First-principles data

| crystal | space group | system | theory | calculated bandgap [eV] |
|---|---|---|---|---|
| orthorhombic Ba3HfZr2O9 | Cmmm | under biaxial strain of +1% in the (001) plane | HSE06@PBE | 4.98 |